Computed values

According to an optimally tuned hybrid (PBE-based), stannite CuZn₂GaS₄ has a SR exact-exchange weight from optimal tuning of 29.4 % and a mean-square spread of the Wannier orbital chosen for optimal tuning of 2.10 Å². According to an optimally tuned hybrid (PBE-based), ordered Mg₀.₂₅Cd₀.₇₅Se (P-43m) has a SR exact-exchange weight from optimal tuning of 35.6 % and a mean-square spread of the Wannier orbital chosen for optimal tuning of 2.70 Å². According to an optimally tuned hybrid (PBE-based), chalcopyrite BeSnAs₂ has a SR exact-exchange weight from optimal tuning of 24.1 % and a mean-square spread of the Wannier orbital chosen for optimal tuning of 8.23 Å². At the an optimally tuned hybrid (PBE-based) level, wolframite-type magnesium wolframate (P2/c) shows a SR exact-exchange weight from optimal tuning of 23.6 % and a mean-square spread of the Wannier orbital chosen for optimal tuning of 1.08 Å².